DFT results

cubic K2SiF6 [Fm-3m] by DFT-r2SCAN => average Bader charge of K 0.92 e, average Bader charge of Si 3.41 e, average Bader charge of F -0.87 e